Simulation summary

Crystal	Symmetry	Theory	Net magnetic moment [μB/atom]
NaBiO2	C2/c	PBE	0.00